Calculated properties

The band of the bend of CH bonded to two C and Ru (mixed with the C-C stretch of CH bonded to two C and Ru; the 5th highest in wavenumber of 7 such; one mode per cell) at the reacting site after the step RuCp2 → Ru(C5H5)* + C5H5* on bare (0001)-oriented Ru (A_cell = 1.0 nm²) was studied in PBEsol (remark: such values missed their lab check in r2SCAN+rVV10; the product may have lower forms), where its harmonic vibrational wavenumber ν̃ equals 931 1/cm.

A loss peak (mostly the umbrella of CH3 bonded to Si) in the infrared difference spectrum (after less before, reacting groups only, field normal to the surface, 20 cm-1 line width) of the step O-SiMe3* + HfCl4 → O-HfCl3* + SiMe3Cl (earlier: SiMe3(NMe2) binds at O-H and loses NMe2 as HNMe2) on α-cristobalite SiO2(101) with 4.9 single silanols per nm² (1.6 nm² cell) was studied in r2SCAN+rVV10 (remark: such values missed their lab check in r2SCAN+rVV10; the product may have lower forms), where its harmonic vibrational wavenumber ν̃ equals 1275 1/cm.

Within PBEsol, the band of the antisymmetric Hf-O stretch of O bonded to three Hf (mixed with the Hf-F stretch of F bonded to Hf; one mode per cell) on amorphous HfO2 with 6.7 F atoms/nm² (A_cell = 1.2 nm²) (remark: such values missed their lab check in r2SCAN+rVV10; one small patch, and a learned potential made the glass) is found to have a harmonic vibrational wavenumber ν̃ of 680 1/cm.

The band of the umbrella of CH3 bonded to N (mixed with the antisymmetric deformation of CH3 bonded to N; 6 modes per cell) at the reacting site after the step O-H* + Hf(NMe2)4 → O-Hf(NMe2)3* + HNMe2 on β-Si3N4(0001) (OH: 6.0 nm⁻², NH: 6.0 nm⁻²) (A_cell = 1.5 nm²) was studied in PBEsol (remark: such values missed their lab check in r2SCAN+rVV10; the product may have lower forms), where its intensity-weighted mean harmonic frequency equals 1388 1/cm.

Within PBEsol, the band of the antisymmetric stretch of H bonded to Ge and Si (one mode per cell) at the reacting site after the step Ge2H6(g) → Ge2H5* + H* (at the two atoms of one dimer (bare Ge and bare Ge)) on Si(001)-2×1 surface without adsorbates (A_cell = 2.4 nm²) (remark: the product may have lower forms) is found to have a harmonic vibrational wavenumber ν̃ of 1629 1/cm.

Within r2SCAN+rVV10, a loss peak (mostly the rock of CH3 bonded to C) in the infrared difference spectrum (after less before, reacting groups only, field normal to the surface, 20 cm-1 line width) of the step O-AlMe(OiPr)* + H2O → O-Al(OH)(OiPr)* + CH4 (earlier: AlMe2(OiPr) monomer binds at O-H and loses Me as CH4) on amorphous InGaZnO4 with 6.9 OH per nm² (1.2 nm² cell) (remark: such values missed their lab check in r2SCAN+rVV10; one small patch, and a learned potential made the glass; the product may have lower forms) is found to have a harmonic vibrational wavenumber ν̃ of 1141 1/cm.

Within rev-vdW-DF2, the band of the Al-O stretch of OH bonded to two Al and Zn (one mode per cell) at the reacting site after the step O-SiMe3* + ZnEt2 → O-ZnEt* + SiMe3Et (earlier: SiMe3(NMe2) binds at O-H and loses NMe2 as HNMe2) on surface-hydroxylated α-Al2O3(0001) with bridge-bonded OH at an areal density of 15.3 nm⁻² (A_cell = 1.4 nm²) (remark: such values missed their lab check in r2SCAN+rVV10; the product may have lower forms; less sure, as it couples to atoms that were held) is found to have a harmonic vibrational wavenumber ν̃ of 656 1/cm.